Computed values

Mg3HgTe4 (I-42m), (101) surface
functional: r2SCAN+rVV10
surface formation energy: 0.5 J m⁻²

Tl2Se (P-3m1), spin-restricted
functional: r2SCAN
crystallographic density Dx: 8.11 g cm⁻³
E_coh: 2.67 eV/atom
DOS at EF: 0.02 per eV per atom
expt.: Tl2Se (phase not stated): density 9.05 g/cm³ (298 K), cohesive energy 2.37 eV per atom (heats of formation)

Dy2TlN (P63/mmc)
functional: r2SCAN
average volume per atom: 21 Å3/atom

Sr9In3O2 (P-3m1)
functional: r2SCAN
computed E_gap: 0.0 eV

Bi4Te5S (Cm), (010) surface plane
functional: the study of adsorption in HSE06+D4 (starting from r2SCAN+rVV10's structures)
CO adsorption energy (HSE06+D4): -0.26 eV

HgCd3Zn8Te12 (P1)
functional: HSEsol
bandgap calculated with spin–orbit coupling (SOC): 1.47 eV
crystallographic density Dx: 6.02 g cm⁻³
signed distance to the hull of all other phases (positive above): 5 meV/atom

UPt3 (P63/mmc), neutral U vacancy
functional: r2SCAN
change in net spin moment caused by a single vacancy: -4.01 μ_B

ZnGeO3 ilmenite, (0001) surface plane
functional: r2SCAN
surface formation energy: 0.6 J m⁻²

LiRu3Al4 (Im-3m), (321) surface
functional: r2SCAN
surface formation energy: 2.2 J m⁻²

Rb2HfSe3 (Cmcm)
functional: r2SCAN+rVV10
magnetic moment per atom: 0.0 μB/atom

MgVO3 (Pnma)
functional: r2SCAN+U
formation energy of a surface O vacancy: 3.91 eV

Sc3Si6N11 (P4bm)
functional: r2SCAN+rVV10
average volume per atom: 11 Å3/atom

Ca3AlAs3 (Pnma)
functional: r2SCAN
crystallographic density Dx: 3.59 g cm⁻³
signed distance to the hull of all other phases (positive above): -30 meV/atom
E_coh: 3.90 eV/atom

KNaGdNbO5 (P4/nmm)
functional: r2SCAN
remark: the magnetic order is undecided
magnetic moment per atom: 0.8 μB/atom

Ag4TeO5 (C2/c)
functional: r2SCAN
crystallographic density Dx: 7.75 g cm⁻³
signed distance to the hull of all other phases (positive above): 10 meV/atom
E_coh: 3.34 eV/atom

TlInSe (P31m)
functional: r2SCAN+rVV10
shear modulus of elasticity: 12 GPa
modulus of elasticity: 30 GPa